Simulation summary

When Ni2CuAl(100) (space group I-4m2, tetragonal) (t_film = 7.1 Å) is calculated with EAM (force field), the specific surface energy is 1.50 J/m2. When SrIn2P2(11-20) (space group R-3m, rhombohedral) (t_film = 6.1 Å) is calculated with r²SCAN, the specific surface energy is 0.86 J/m2. When LuBiO4(010) (space group C2/c, monoclinic) (t_film = 16.4 Å) is calculated with HSE, the specific surface energy is 1.20 J/m2. When the (0001) surface of Ca2Pd6Si (space group R-3m) (5.0 Å film) is calculated with HSE (remark: doubtful: it includes the strain energy of another functional's geometry), the specific surface energy is 1.04 J/m2. We ran r²SCAN on FePt3Cu2(010) (space group Cmmm, orthorhombic) (t_film = 5.8 Å) and found that its specific surface energy is 2.14 J/m2. When the (100) surface of La3Mn2N5 (space group Immm) (7.2 Å film) is calculated with r²SCAN (remark: not the ground state; doubtful), the specific surface energy is 1.33 J/m2. We ran MS-B86bl on BeGeSb2(110) (space group I-42d, tetragonal) (t_film = 10.3 Å) (remark: doubtful: it includes the strain energy of another functional's geometry) and found that its specific surface energy is 0.69 J/m2. We ran r²SCAN on La2Pd4InAl(10-10) (space group P-3m1, trigonal) (t_film = 7.8 Å) and found that its specific surface energy is 1.36 J/m2.